{"formula": "Li3SnSiO4(BO3)", "sg": "P21/m", "case": "119Sn Mössbauer spectrum", "xc": "DFT-r2SCAN", "isomer shift against CaSnO3 or SnO2 (Sn) [mm/s]": 0.03, "quadrupole splitting (Sn) [mm/s]": -0.48, "field gradient Vzz (Sn) [×10²¹ V/m²]": 5.71, "field gradient's asymmetry (Sn)": 0.27}
{"formula": "CaNi4Sn2", "sg": "I4/mcm", "case": "119Sn Mössbauer spectrum", "xc": "DFT-r2SCAN", "isomer shift against CaSnO3 or SnO2 (Sn) [mm/s]": 1.46, "quadrupole splitting (Sn) [mm/s]": -1.05, "field gradient Vzz (Sn) [×10²¹ V/m²]": 12.0, "field gradient's asymmetry (Sn)": 0.56}